Calculated properties

Task: estimate the r²SCAN-D4/SMD//B3LYP-D4 result for H2O2/HCl oxidation of the Si-Si bond in SiH(OSiH3)(SiH3)-SiH3, a cluster model of the native oxide on silicon, in water (3 additional explicit water molecules, 1 M preassociated etchant, single-step oxidation) (remark: this method missed its lab check).
Answer: Gibbs energy of activation at 25 °C taken as the largest increase from the reactants or any preceding minimum 80.8 kJ mol⁻¹ and common logarithm of the transition-state theory (TST) rate per bond per second with 1 molar pre-associated etchant at 25 °C -1.4

Task: estimate the PBE0-D3(BJ)/SMD//B3LYP-D4 result for the aqueous cleavage of the B-O bond of [BF3-OSiH3]⁻ (a cluster model of borosilicate glass) by water (helped by H3PO4) (microsolvated by 3 additional H2O, c(etchant) = 1 mol/L, direct path without an adduct) (remark: this method missed its lab check).
Answer: Gibbs energy of activation at 25 °C taken as the largest increase from the reactants or any preceding minimum 130.5 kJ mol⁻¹ and log₁₀(k_TST/s⁻¹) per bond (25 °C, [etchant] = 1 M) -10.1

Task: estimate the LC-ωPBE-D3(BJ)/SMD//B3LYP-D4 result for the aqueous cleavage of the Si-O bond of Si(OH)F2-OH by F⁻ with NH4⁺ (3 further explicit waters, etchant at 1 mol/L, its parts already together, an alternative to the lowest path found, associative path) (remark: this method missed its lab check).
Answer: Gibbs energy of activation at 25 °C taken as the largest increase from the reactants or any preceding minimum 63.8 kJ mol⁻¹

Q: What does r²SCAN-D4/SMD//B3LYP-D4 give for the aqueous cleavage of the Al-As bond of AlCl2(H2O)-AsH2 (a cluster model of AlAs) by OH⁻ (3 further explicit waters, etchant at 1 mol/L, an alternative to the lowest path found, hydrolysis) (remark: this method missed its lab check; the metal has fewer neighbors than in many solids, so may react far more easily than its film; the metal may hold too few waters; ωB97M-V's barriers on metals are below measured ones)?
A: The Gibbs energy of activation at 25 °C taken as the largest increase from the reactants or any preceding minimum is 45.0 kJ mol⁻¹.

Task: estimate the ωB97M-V/SMD//B3LYP-D4 result for the aqueous cleavage of the Si-O bond of Si(OSiH3)2(OH)-OH (a cluster model of SiO2) by H2PO4⁻ (3 further explicit waters, etchant at 1 mol/L, an alternative to the lowest path found, associative path) (remark: this method missed its lab check).
Answer: Gibbs energy of activation at 25 °C taken as the largest increase from the reactants or any preceding minimum 55.0 kJ mol⁻¹

Q: What does ωB97M-V/SMD//B3LYP-D4 give for the aqueous cleavage of the Si-C bond of SiF3-CH2Cl (a cluster model of a low-k film, as made or after a plasma) by HF (3 further explicit waters, etchant at 1 mol/L, associative path) (remark: this method missed its lab check)?
A: The Gibbs energy of activation at 25 °C taken as the largest increase from the reactants or any preceding minimum is 124.6 kJ mol⁻¹, the log₁₀(k_TST/s⁻¹) per bond (25 °C, [etchant] = 1 M) is -9.0 and the log10 k_Eyring (second order, per bond, k in L mol⁻¹ s⁻¹, dilute limit, 25 °C) is -9.0.

Q: What does ωB97M-V/C-PCM//B3LYP-D4 give for the aqueous cleavage of the Si-N bond of Si(OH)3-NHSiH3 (a cluster model of silicon nitride) by F⁻ (4 further explicit waters, etchant at 1 mol/L, associative path) (remark: this method missed its lab check; ωB97M-V's Si-N barriers are far below those from measured etch rates)?
A: The Gibbs energy of activation at 25 °C taken as the largest increase from the reactants or any preceding minimum is 55.2 kJ mol⁻¹ and the log₁₀(k_TST/s⁻¹) per bond (25 °C, [etchant] = 1 M) is 3.1.

Q: What does PBE0-D3(BJ)/SMD//B3LYP-D4 give for the aqueous oxidation of the Si-H bond of an edge Si(OH)-H group on an H-capped ten-atom silicon cage modelling the Si(100) face, by H2O2 with HF (multi-step oxidation pathway, 3 extra explicit waters, 1 mol L⁻¹ pre-associated etchant) (remark: this method missed its lab check)?
A: The Gibbs energy of activation at 25 °C taken as the largest increase from the reactants or any preceding minimum is 86.2 kJ mol⁻¹ and the common logarithm of the transition-state theory (TST) rate per bond per second with 1 molar pre-associated etchant at 25 °C is -2.3.